crystal, space group, system, method, remark, result, observed
AtIBr2, Cmc21, at 4 GPa, SOGGA11-X, -, calculated band gap 2.61 eV, -
Fe3Co3PdNi5, Pmm2, at 8 GPa, DFT (PBEsol), -, maximum distance from Co to its first-shell neighbors 2.543 Å; relative volume variation -3.260 %, -
In3Zr5, "Cmmm, No. 65", -, r2SCAN meta-GGA, -, lattice constant a 8.914 Å; b lattice parameter 8.933 Å; length of lattice vector c 4.474 Å; ρ_calc 7.463 g/cm^3; mean nearest-neighbour distance 3.119 Å, -
ZrFeH, Pmma, -, HSE06 hybrid DFT, -, calculated band gap 0.00 eV, -
Pd8Al, C2/m, on the lattice of Au8Al, DFT (PBEsol), doubtful, average DOS within approximately ±0.2 eV of the Fermi level 1.314 states/eV per atom, -
PbPd5As, "P4/mmm, No. 123", -, DFT (PBEsol), -, spectral reflectance at 589 nm 62.53 %; n(589 nm) 2.801; k at 589 nm 3.931; n(193 nm) 1.621; k at 193 nm 1.781, -
neptunium arsenide, "Fm-3m, No. 225", -, HSE06 hybrid DFT, -, average DOS within approximately ±0.2 eV of the Fermi level 0.636 states/eV per atom; spin polarisation of the electronic states near the Fermi level 70.77 %; highest spin magnetic moment among all atomic sites 3.434 μB, "ordered moment = 2.5 μB (NaCl type, for Np)"
MnGe2O5, "P-1, No. 2", on the lattice of HgGe2O5, HSE06 hybrid DFT, -, calculated band gap 2.90 eV, -
TiZrGe2O8, "I-4, No. 82", +1.2% biaxial strain in the (001) plane, TM, doubtful, CBM effective mass 7.41 m₀, -
PtRb4As2, "R-3m, No. 166", at 3 GPa, PET-OMat-S (machine-learned potential), -, mean atomic volume 35.5 Å3/atom, -
Zn2CsI5, "C2, No. 5", -, AM05, doubtful, hole conductivity effective mass (directional harmonic mean) 1.236 m₀, -
Be2SnPbAs4, I-4, at 4 GPa, HSE06 hybrid DFT, -, relative volume variation -5.275 %, -
Ni2Ta, "Fd-3m, No. 227", -, vdW-DF-cx, -, average DOS within approximately ±0.2 eV of the Fermi level 1.408 states/eV per atom, -
Sn5OTe4, R-3m, -, MACE-MPA-0 (machine-learned potential), -, elastic constant C11 -1.63 GPa; elastic constant C12 95.48 GPa; elastic constant C13 33.76 GPa; elastic constant C33 64.34 GPa; elastic constant C44 26.19 GPa, -
W2AlInO8, "P-3m1, No. 164", -, PBEsol0, -, calculated E_g (direct) 6.125 eV; median of the energy distribution of optical transitions 9.907 eV, -
15R-zinc sulfide, "R3m, No. 160", +1.5% uniaxial strain along [0001], r2SCAN meta-GGA, -, CBM effective mass 0.19 m₀, unstrained ZnS (phase not stated): electron mass = 0.28 m_e (at Γ)
Ni2Ag2In5Bi, P3m1, -, DFT-LDA, -, average DOS within approximately ±0.2 eV of the Fermi level 0.479 states/eV per atom, -
ReCr5, Cmmm, -, r2SCAN meta-GGA, -, "ρ_calc 10.38 g/cm^3; mean nearest-neighbour distance 2.444 Å; lattice constant a 4.079 Å; b lattice parameter 12.15 Å; length of lattice vector c 2.881 Å; ⟨d_NN⟩ (Re site, 8-fold coordination) 2.515 Å", -
PbIn2HgI3Cl, "P1, No. 1", Cm order with 42% unlike pairs, r2SCAN meta-GGA, -, lattice constant a 4.571 Å; b lattice parameter 7.080 Å; length of lattice vector c 10.14 Å; ρ_calc 6.016 g/cm^3; mean nearest-neighbour distance 3.170 Å, -
LaPd3Ni2, P6/mmm, -, r2SCAN meta-GGA, -, elastic constant C33 243.2 GPa; elastic constant C44 60.49 GPa; Voigt-Reuss-Hill Poisson ratio ν_VRH 0.331; polycrystalline longitudinal elastic wave velocity v_l 4.800 km s⁻¹; transverse sound velocity v_t of the polycrystalline aggregate 2.414 km s⁻¹; elastic-constant Debye temperature T_D 315.3 K, -
Mg2In3MnS8, R-3m, at 0.5 GPa, HLE17, -, net magnetic moment μ 0.29 μB/atom, -
C4H6Se, "C2/c, No. 15", -, HSE06+D3(BJ), -, calculated band gap 2.65 eV, -
Cu3SbS4, "Amm2, No. 38", Ima2 order, r2SCAN meta-GGA, doubtful: a label or description may not fit the structure that was computed, average DOS within approximately ±0.4 eV of the Fermi level 0.504 states/eV per atom; relative energy E_rel (reference: P-43m ordering) 56.96 meV per atom, -
HfZr5N6, P-62m, on the lattice of HfZr5O6, DFT (PBEsol), -, K_0 236 GPa, -